Simulation summary

zincblende AlSb | r2SCAN+rVV10 | density 4.23 g/cm³ | energy above competing phases -238 meV/atom | cohesive energy 3.51 eV/atom; vs expt.: density = 4.26 g/cm³ (cubic, 298 K), cohesive energy = 3.6 eV per atom
ThCu2Si2 in I4/mmm | r2SCAN | density 8.35 g/cm³ | energy above competing phases -77 meV/atom | cohesive energy 5.21 eV/atom | states at Fermi level 0.27 per eV per atom
clinopyroxene ZnSiO₃ in C2/c, No. 15 | r2SCAN | density 4.24 g/cm³ | energy above competing phases 28 meV/atom | cohesive energy 5.40 eV/atom; vs expt.: ZnSiO3 (ilmenite, R-3): density = 5.253 g/cm³ (X-ray density, powder X-ray diffraction)
alpha-quartz BeF₂ in P3₁21, No. 152 | r2SCAN | density 2.40 g/cm³ | energy above competing phases -2038 meV/atom | cohesive energy 5.36 eV/atom; vs expt.: BeF2 (amorphous, vitreous): density = 2 g/cm³; BeF2 (phase not stated): cohesive energy = 359.4 kcal/mol, or 5.195 eV per atom
Pd₂Ta₃ in I4/mmm, No. 139 | r2SCAN | density 15.03 g/cm³ | energy above competing phases 2 meV/atom | cohesive energy 6.72 eV/atom | states at Fermi level 0.66 per eV per atom
perovskite ZnKF₃ in Pm3̄m, No. 221 | r2SCAN | density 4.05 g/cm³ | energy above competing phases -22 meV/atom | cohesive energy 3.83 eV/atom; vs expt.: density = 4.024 g/cm³ (cubic perovskite, 295 K, X-ray density)
Sn₇TiMg₈As₁₆ in I4̄, No. 82 | HSEsol | density 4.41 g/cm³ | energy above competing phases 47 meV/atom
WAu₃Sr₂Ba₈O₁₆ in P4̄m2, No. 115 | r2SCAN | density 7.28 g/cm³ | energy above competing phases 229 meV/atom | cohesive energy 4.99 eV/atom
ZnTi₄N₂ in P6₃/mmc, No. 194 | r2SCAN | density 5.30 g/cm³ | energy above competing phases 39 meV/atom | cohesive energy 5.51 eV/atom | states at Fermi level 0.87 per eV per atom
AuAgSe in C2/m, No. 12 | r2SCAN | density 9.24 g/cm³ | energy above competing phases 6 meV/atom | cohesive energy 3.05 eV/atom | states at Fermi level 0.06 per eV per atom
Ag₃Cu₅ in P4/mmm, No. 123 | r2SCAN | density 9.75 g/cm³ | energy above competing phases 54 meV/atom | cohesive energy 3.46 eV/atom | states at Fermi level 0.29 per eV per atom
Cs₂WO₈ in P2₁/c, No. 14 | r2SCAN+rVV10 | density 5.03 g/cm³ | energy above competing phases 253 meV/atom | cohesive energy 4.28 eV/atom
Al₂MgLi₃ in I4₁/amd, No. 141 | r2SCAN+rVV10 | density 1.59 g/cm³ | energy above competing phases 10 meV/atom | cohesive energy 2.51 eV/atom | states at Fermi level 0.19 per eV per atom
stannite-type ZnCu₂GeS₄ | r2SCAN | density 4.41 g/cm³ | energy above competing phases -1 meV/atom | cohesive energy 3.67 eV/atom; vs expt.: density = 4.354 g/cm³ (stannite, 300 K, X-ray)
ZnZr₆Te₂ in P6̄2m, No. 189 | r2SCAN | density 7.34 g/cm³ | energy above competing phases -40 meV/atom | cohesive energy 5.08 eV/atom | states at Fermi level 0.41 per eV per atom
HfSiO₄ in I4₁/amd, No. 141 | r2SCAN | density 6.95 g/cm³ | energy above competing phases -40 meV/atom | cohesive energy 7.18 eV/atom; vs expt.: density = 6.976 g/cm³ (hafnon, X-ray)
Zn₃SeS₂ in P3m1, No. 156 | r2SCAN+rVV10 | density 4.61 g/cm³ | energy above competing phases 11 meV/atom | cohesive energy 3.23 eV/atom
W₈GaLu₇O₃₂ in C2, No. 5 | r2SCAN+U | density 9.65 g/cm³ | energy above competing phases 33 meV/atom
Zn₄Cu₅Te₃O₁₈ in C2/c, No. 15 | r2SCAN | density 6.17 g/cm³ | energy above competing phases 31 meV/atom | cohesive energy 3.89 eV/atom
MoBe12 in I4/mmm | r2SCAN | density 3.11 g/cm³ | energy above competing phases -25 meV/atom | cohesive energy 4.07 eV/atom | states at Fermi level 0.12 per eV per atom; vs expt.: density = 3.03 g/cm³ (X-ray density)
In₂O₅Te in P2₁/c, No. 14 | r2SCAN | density 6.18 g/cm³ | energy above competing phases 23 meV/atom | cohesive energy 4.22 eV/atom
CaB₂O₄-I | r2SCAN | density 2.71 g/cm³ | energy above competing phases 22 meV/atom | cohesive energy 6.60 eV/atom; vs expt.: density = 2.7 g/cm³ (orthorhombic)
OsTa₄ in R3̄m, No. 166 | r2SCAN | density 17.88 g/cm³ | energy above competing phases 21 meV/atom | cohesive energy 8.27 eV/atom | states at Fermi level 0.56 per eV per atom
ZnHgGeS₄ in I4̄, No. 82 | r2SCAN | density 4.94 g/cm³ | energy above competing phases 12 meV/atom | cohesive energy 3.01 eV/atom